{"formula": "dried non-crystalline SiO2 with strained, surface-exposed Si and free OH at an areal density of 1.4 nm⁻²", "case": "intact adsorbed MoOCl4, adsorbed at an areal density of 0.69/nm²", "xc": "r2SCAN on r2SCAN+rVV10 geometries", "remark": "one small patch, and a learned potential made the glass; the surface is metastable, as it has a lower form; at best metastable, as a reacted form is lower", "adsorbate-induced VL shift vs. the surface before adsorption [eV]": -0.35}
{"formula": "hydrogen-passivated Si(100)-2×1 surface with a single H on every dimer atom", "case": "intact adsorbed ZrCl4, adsorbed at an areal density of 0.85/nm²", "xc": "r2SCAN on r2SCAN+rVV10 geometries", "adsorbate-induced VL shift vs. the surface before adsorption [eV]": 0.40}
{"formula": "amorphous HfO2 surface with OH at an areal density of 6.7 nm⁻²", "case": "intact adsorbed benzaldehyde, adsorbed at an areal density of 0.84/nm²", "xc": "r2SCAN on r2SCAN+rVV10 geometries", "remark": "one small patch, and a learned potential made the glass", "adsorbate-induced VL shift vs. the surface before adsorption [eV]": -0.47}